formula & symmetry & system & method & remark & computed VBM–CBM gap [eV] & observed \\
\hline
Hg2STe & P3m1 & - & optB88-vdW & - & 0.0 & - \\
HgMgCaF₆ & Imm2 & - & DD-PBE0 & - & 7.4 & - \\
AgNi₄ & R-3m & at the lattice parameters of Pd₄Ag & HISS & - & 0.0 & - \\
Li₄TeSeS₄ & C2/m & - & DD-RSH-CAM & - & 1.7 & - \\
AlInSc₂N₄ & Pm & +1% uniaxial strain parallel to [010] & HSE06 & - & 2.8 & - \\
Pb2MgN6C6O6 & R-3 & - & LAK & - & 4.2 & - \\
GdGaO3 & R3c & - & PBEsol+U & - & 3.8 & - \\
RhNb & P2₁/m & - & HSE06 & - & 0.0 & RhNb (phase not stated): band gap = 0 eV (a metal, no gap) \\
Sn₄EuCa & P2/m & - & PBEsol & - & 0.0 & - \\
ordered Cd₀.₅Hg₀.₅S & I-42d & +0.5% isotropic strain within the (100) plane & PBEsol+D3(BJ) & doubtful: the gap is so narrow that the bands may be crossed or inverted & 0.1 & - \\
In4P2AsSb & P-4m2 & - & PBE0 & - & 1.2 & - \\
MgC2 & P42/mnm & - & DD-PBE0 & - & 4.4 & - \\